DFT (r2SCAN) run on KIr4Ge2 [Cmmm, no. 65], nonmagnetic calculation finished: atomic volume = 19.3 Å^3/atom